Simulation summary

We ran PBEsol on ordered Cu$_{2}$ZrTe$_{2.5}$S$_{0.5}$ (Cm, No. 8) and found that its energy of mixing from Cu2ZrTe3 and Cu2ZrS3 in the C2/m structure is -2.872 meV/atom.